PET-OMat-S (machine-learned potential) run on Ga4AlInN6 (gallium aluminum indium nitride) (Cmmm, No. 65), under uniaxial strain of +0.8% in the [001] direction finished: lowest zone-center optical phonon frequency (negative if imaginary) = -84.32 cm-1
DFT-r2SCAN run on W-Ag-Cu-Ni compound W2Ag4CuNi (P4/nmm, No. 129) finished: computed energy gap = 0.00 eV